Computed values

According to EAM (force field), Fe2Co5Ni5 in No. 12 (remark: without LO-TO splitting) has an ω_max(Γ) of 314 cm^-1.
At the HSE06 level, YAlGeO5 in No. 55 (under biaxial strain of +3% in the (010) plane) shows a theoretical direct gap Eg,dir of 5.702 eV.
According to r2SCAN, Rb2PdSSe in C2/m (C2/m order with 100% unlike pairs) has a relative energy vs. Imm2 ordering of 0.780 meV/atom.
According to PBEsol, LiMgIr4Sn4 in Pmm2 (-1.5% biaxial strain in the (001) plane) has a density of states within about 0.2 eV of the Fermi energy of 0.395 states/eV per atom and an avg. in-plane stress (+ = tension) of -2.442 GPa.